C12H8CoN4O2 (P21/c) by r2SCAN+rVV10 → formation energy -0.10 eV/atom
Mn2Pt8Zn (C2/m) by r2SCAN → formation energy -0.43 eV/atom